First-principles data

According to detailed balance with unit sticking on rev-vdW-DF2, Al/Ni-terminated NiAl(110) with adsorbed Ni(CO)4 (remark: this method missed its lab check on binding energies) has a log10 of the rate constant for desorption in s⁻¹ at 200 °C of -0.6, a log10 of the rate constant for desorption in s⁻¹ at 300 °C of 2.5 and a log10 of the rate constant for desorption in s⁻¹ at 400 °C of 4.6.

According to detailed balance with unit sticking on r2SCAN+rVV10//rev-vdW-DF2, CH2CHCCH adsorbed on Rh(100) (remark: the same calculation in rev-vdW-DF2 missed its lab check on binding energies) has a log10 of the rate constant for desorption in s⁻¹ at 200 °C of -30.1, a log10 of the rate constant for desorption in s⁻¹ at 300 °C of -21.5 and a log10 of the rate constant for desorption in s⁻¹ at 400 °C of -15.5.